| Formula | Symmetry | Case | Functional | Work function [eV] |
|---|---|---|---|---|
| TaNi₅Bi₂ | #139 | (001) face, non-spin-polarized | r²SCAN+rVV10 | 4.73 |
| LiTaAl₂ | #123 | (111) face | r²SCAN | 4.26 |